{"compound": "InGaZnO4 with an amorphous structure", "system": "O atom (bonded to 2 In, 1 Ga and 1 Zn; 3.19 Å from the defect) at an O vacancy (charge 0; the missing O was bonded to 2 Ga and 1 Zn; nearest metals Ga at 1.3 Å, Zn at 1.9 Å, Ga at 2.5 Å, Ga at 3.1 Å and Zn at 3.4 Å)", "method": "HSE06 on r2SCAN geometries", "remark": "such values missed their lab check; a learned potential made the glass", "oxygen-17 quadrupolar coupling C_Q [MHz]": 2.13}